DFT results

BaGa₂Se₄ [No. 66], N replacing Se, Wyckoff 8l, x/a = 0.24, y/b = 0.91, z/c = 0 / r²SCAN+rVV10 with HSE06 band edges / emission width at 300 K (electron capture at charge 0) 0.51 eV
Cs3MnF7 [P4/mbm], (100) surface, ending in Cs over F / r²SCAN+U / moment within spheres of topmost atoms (Mn) 2.49 μB
TlFe₂Se₂ [No. 63], (021)-oriented surface, terminated by half a layer of Fe over Se, from the bulk band edges / HSE06 / ionization energy 4.32 eV
orthorhombic BaZn₂As₂, neutral As monovacancy, 4c site (0.48, 0.25, 0.66), under As-rich conditions / r²SCAN / defect formation energy 3.20 eV
LiNb₀.₃₇₅Ta₀.₆₂₅O₃ [No. 161], random alloy / r²SCAN / energy of formation -2.89 eV/atom
tungsten disulphide [No. 187], S monovacancy, Wyckoff site 2g, x = 0, y = 0, z = 0.4 / r²SCAN+rVV10 with HSE06 band edges (remark: further charges may be stable) / zero phonon line (hole capture at charge -1) 1.32 eV / relaxation energy (hole capture at charge -1) 0.08 eV / emission peak if radiative (hole capture at charge -1) 1.24 eV / emission width at 300 K (hole capture at charge -1) 0.15 eV
Sr₉Cu₂Zn₄O₁₄ [No. 12], antisite Zn on the Sr sublattice, 4i site at (0.19, 0, 0.73) / r²SCAN with HSE06 band edges / transition level above valence band (+1/0) 0.91 eV / transition level below conduction band (+1/0) 2.73 eV / transition level above valence band (0/-1) 3.48 eV / transition level below conduction band (0/-1) 0.16 eV / transition level above valence band (-1/-2) 3.54 eV / transition level below conduction band (-1/-2) 0.10 eV
rutile germanium oxide [No. 136], Mn replacing Ge, at the chemical potential limit most favorable to the defect / r²SCAN with HSE06 band edges / formation energy with Fermi level at valence band top (charge 0) -0.02 eV / formation energy with Fermi level at valence band top (charge -1) 3.18 eV
Ag₂MgGeTe₄ [No. 121] / r²SCAN+rVV10 / volume 31.4 Å³/atom
CuTa2S4 [P3m1] / r²SCAN+rVV10 / exfoliation energy 24.6 meV/Å² / exfoliation energy 34 meV/atom / exfoliation energy from a better stacking 25.9 meV/Å² / layer states at Fermi level 0.31 per eV per atom / layer step in vacuum level 0.07 eV
Ba₂MnSi₂O₇ [No. 15], (010)-oriented surface, terminated by 2 Ba over 2 O / r²SCAN+U / surface energy 0.80 J/m2
CuAl₀.₂₅In₀.₇₅Se₂ [No. 122], random alloy / r²SCAN / energy of formation -0.60 eV/atom
Sr₃(BO₃)P [No. 194], B and Sr on each other's sites, charge: 0 / r²SCAN (remark: ends as another defect, in which an exchanged atom lies far from the site that it was given) / energy to exchange two nearby atoms 6.03 eV
BiIn₃Te₆ [No. 11], antisite Bi on the In sublattice, Wyckoff site 2e at 0.85, 0.25, 0.31, growth conditions giving the lowest defect formation energy / r²SCAN+rVV10 with HSE06 band edges (remark: further charges may be stable) / formation energy with Fermi level at valence band top (charge 0) 0.00 eV
Cu₂Ga₂TeSe₃ [No. 5], (110)-oriented surface, terminated by Cu over Se, from the bulk band edges / HSE06 / ionization energy 5.57 eV
PtN₂S₂ [No. 12], Pt monovacancy, in equilibrium with the host's decomposition products / r²SCAN+rVV10 with HSE06 band edges (remark: further charges may be stable) / formation energy with Fermi level in mid gap 2.88 eV
marcasite-type RuP2 [Pnnm], P vacancy, in the growth that favours it most / r²SCAN with HSE06 band edges / formation energy with Fermi level in mid gap 3.27 eV
ω-hafnium, (101̄0)-oriented surface, terminated by Hf over Hf / r²SCAN / tensile surface stress averaged over directions 3.1 N/m
thorium oxide [No. 225], (110)-oriented surface, terminated by half a layer of ThO₂ over ThO₂ / r²SCAN / surface energy 1.24 J/m2
InGa₃O₆ [No. 2], Ga interstitial / r²SCAN with HSE06 band edges (remark: further charges may be stable) / transition level above valence band (+3/+2) 3.63 eV / transition level below conduction band (+3/+2) 0.13 eV / transition level above valence band (+2/+1) 3.67 eV / transition level below conduction band (+2/+1) 0.09 eV / transition level above valence band (+1/0) 3.73 eV / transition level below conduction band (+1/0) 0.03 eV
diamond cubic Si [Fd-3m], interstitial Al / r²SCAN with HSE06 band edges (remark: further charges may be stable) / transition level above valence band (+1/0) 1.12 eV / transition level below conduction band (+1/0) 0.03 eV; vs experiment: Si (Fd-3m): defect level above the valence band 0.17 eV (for Al, donor, interstitial, after irradiation)
Sc2Pt4GaAl [P-3m1], (10-11) surface, ending in Al over Sc and, on the other side, ending in Sc over Pt / r²SCAN / mean surface energy 1.66 J/m² / mean tensile surface stress averaged over directions 0.4 N/m
K₃Al₂As₃ [No. 11], K interstitial / HSE06 / transition level above valence band (+1/0) 2.05 eV / transition level below conduction band (+1/0) 0.04 eV
silver thioarsenate [No. 31], H interstitial / r²SCAN with HSE06 band edges / zero phonon line (electron capture at charge 0) 0.89 eV / relaxation energy (electron capture at charge 0) 1.25 eV
CdGeAsP [No. 24], Al replacing Ge, at the chemical potential limit most favorable to the defect / r²SCAN with HSE06 band edges / formation energy with Fermi level at valence band top (charge +1) 1.37 eV / formation energy with Fermi level at valence band top (charge 0) 0.84 eV / formation energy with Fermi level at valence band top (charge -1) 0.85 eV
BiSb3S6 [P21/m], (10-1) surface, ending in Sb over S and S / r²SCAN+rVV10 / surface energy 0.29 J/m2
Cd₃ZnTe₄ [No. 121], (102)-oriented surface, terminated by Te over Cd₃ZnTe₂, from the bulk band edges / HSE06 / ionization energy 5.72 eV
MgCu2-type BaPd₂, (100)-oriented surface, terminated by half a layer of Pd over Ba / r²SCAN / outer atoms move out from slab middle (Pd) -0.27 Å
Zn₃Te₂Se [No. 9], N replacing Se, at the chemical potential limit most favorable to the defect / r²SCAN+rVV10 with HSE06 band edges / formation energy with Fermi level in mid gap 1.35 eV
Sb₁₆Te₃ [No. 166], (0001)-oriented surface, terminated by Sb over Sb, Sb, Sb, Sb, Sb, Sb, Sb, Sb, Sb, Sb, Sb and Sb / r²SCAN+rVV10 / work function 4.27 eV
wurtzite GaN [P63mc], vacancy of Ga next to a vacancy of N / HSE06 (remark: another spin is within 0.1 eV) / net spin moment (charge +3) 1 μB
BaAgAuBi₂ [No. 11], (100)-oriented surface, terminated by Au over Ba / r²SCAN+rVV10 / work function 3.85 eV